compound  space group  case  theory  remark  result  experiment
(100) Ba2Bi surface  I4/mmm  slab thickness = 10.4 Å  r2SCAN  -  ⟨dNN⟩ 3.558 Å; slab thickness between the outermost nuclei 9.755 Å; shortest nearest-neighbor distance 3.418 Å  -
K4H3F  Pm-3m  neutral K vacancy (next to 2 F and 4 H), 32-atom cell, from the pure elements  SevenNet-l3i5 (machine-learned potential)  -  formation energy 1.93 eV  -
Ca5InGa2  Fmmm  -  r²SCAN+SOC  -  DOS near EF (about ±0.4 eV) 0.706 states/eV per atom  -
SrHfO3 (strontium hafnium oxide)  R-3c  -  GW (G0W0@HSE06)  -  calculated largest energy gap near the Fermi level 6.202 eV; calculated HOMO-LUMO gap 6.202 eV  SrHfO3 (cubic perovskite, Pm-3m): band gap = 6.1 eV
Sr2IrRh4Sb3  P-4m2  neutral vacancy on the Sb sublattice (VSb) (5-fold site), 30-atom supercell, elemental reference states  r²SCAN+SOC  doubtful: it includes the strain energy of another functional's geometry  formation energy 3.78 eV  -
Zn5Cd3Te8  P1  -  PBEsol  -  formation energy per atom -0.26 eV per atom  -
(110) TiTaWRu surface  P4mm  slab thickness = 8.9 Å  mTASK  -  vacuum work function 4.05 eV  -
ZrNbV4  F-43m  Hf replacing Zr (Hf(Zr)), 1/4 substitution  LDA  doubtful: it includes the strain energy of another functional's geometry  substitution energy -0.15 eV  -
TaNb2ReS8  Imm2  neutral Re-on-S antisite (site 2 of 4), 24-atom cell, from the pure elements  HSE06  doubtful: it includes the strain energy of another functional's geometry  formation energy 4.26 eV  -
ordered Ge0.5Si0.5O2  Pmmm  -  r2SCAN  -  unit cell dimension a 2.770 Å; b 6.079 Å; lattice parameter c 6.096 Å  -
(010) Fe4Pd3Ni surface  C2/m  slab thickness = 5.4 Å  HSE06  -  magnetic moment 1.85 Bohr magnetons per atom  -
(111) Mg6Bi2N surface  Fm-3m  slab thickness = 5.2 Å  mTASK  -  DOS near EF (about ±0.2 eV) 0.352 states/eV per atom  -
(001) Mn3IrSi surface  P213  slab thickness = 12.5 Å  GAM  -  magnetic moment 2.07 Bohr magnetons per atom  -
ZrInSb2  Amm2  -  MACE-MPA-0 (machine-learned potential)  -  G_VRH 28.17 GPa; E_VRH 74.19 GPa; VRH Poisson's ratio 0.317; vL (polycrystal) 3.755 km s⁻¹; polycrystalline transverse sound velocity 1.945 km s⁻¹; Debye temperature ΘD from the average sound velocity 221.5 K  -
ordered Y3GaSe0.5S5.5  Cm  -  PBEsol  doubtful  electron effective mass m* 0.57 m0  -
(110) FePt5Zn4 surface  P4/mmm  slab thickness = 4.0 Å  r²SCAN+rVV10  -  magnetic moment 0.37 Bohr magnetons per atom  -
YMg15C16N32  R-3m  -  r2SCAN  doubtful  largest local spin magnetic moment μ_spin 0.039 Bohr magnetons  -
Ca2CdBi2  Cmc21  (100) surface, 9.5 Å film  vdW-DF2  -  E_vac − E_CBM 4.04 eV  -
(11-20) TaMo2CN2 surface  P-6m2  slab thickness = 4.3 Å  GAM  -  vacuum work function 4.02 eV  -
(110) ScZrRuAg surface  P4mm  slab thickness = 6.7 Å  HSE06  doubtful: it includes the strain energy of another functional's geometry  surface energy γ 1.52 J m-2  -
CuClI  C2/m  -  r²SCAN+D3(BJ)  -  average layer-to-layer distance 6.252 Å  -
YScAlInN4  Cm  C replacing N (CN) (next to 2 Al, 1 In, 1 Sc and 2 Y), 1/16 substitution  r2SCAN  -  unit cell dimension a 10.72 Å; b 3.236 Å; lattice parameter c 5.585 Å; average bond length at the dopant site (6 nearest neighbors) 2.342 Å; change in average atomic volume 1.421 %  -
CaPdCuGa  R3m  -  PET-OMAD-S (machine-learned potential)  -  G_VRH 25.05 GPa; E_VRH 64.84 GPa; C11 134.7 GPa; C12 62.73 GPa; C13 22.65 GPa; C33 54.48 GPa  -
MgZrSb2  P-3m1  Ag replacing Mg (AgMg), 1/9 substitution  PBEsol  -  substitution energy 0.90 eV  -